Within PBEsol+DMFT, SnV2 (space group I4/mmm, No. 139) (biaxially strained by +2% in the (100) plane, cell otherwise fixed) is found to have a largest lasting moment of a d shell in the paramagnet of 0.247 μB, a largest instantaneous moment of a d shell of 1.948 μB and a mass enhancement of the quasiparticles of 1.375. B19 PtV was studied in PBEsol+DMFT, where its largest lasting moment of a d shell in the paramagnet equals 0.454 μB, its largest instantaneous moment of a d shell equals 1.959 μB and its mass enhancement of the quasiparticles equals 1.461. copper selenite (space group P-1, No. 2) was studied in PBEsol+DMFT (remark: not the ground state), where its largest lasting moment of a d shell in the paramagnet equals 0.865 μB and its largest instantaneous moment of a d shell equals 0.944 μB. Within PBEsol+DMFT, Ta7Ti (space group P4/mmm, No. 123) (at the lattice parameters of TiMo7) is found to have a largest lasting moment of a d shell in the paramagnet of 0.223 μB, a largest instantaneous moment of a d shell of 1.624 μB and a mass enhancement of the quasiparticles of 1.040.